O dangling bond (backed by one Ge) near the interface of GeO2 on Ge(111), in a-GeO2 5.3 Å from interface 2, Fermi energy at the Ge valence-band edge, against the isolated H2 molecule by HISS (remark: one site in one model; not checked against measurements) → defect formation energy from the H-passivated site, charge state 0 3.19 eV, defect formation energy from the H-passivated site, charge state -1 2.94 eV
N dangling bond (backed by two Si) near the interface of Si3N4 on GaN(1-100), 3.4 Å into the amorphous Si3N4 from interface 2, Fermi level at the VBM of GaN, against H2 molecules by hybrid DFT (HSE06) (remark: one site in one model; not checked against measurements) → defect formation energy from the H-passivated site, charge state +1 0.15 eV, defect formation energy from the H-passivated site, charge state 0 2.22 eV, defect formation energy from the H-passivated site, charge state -1 4.51 eV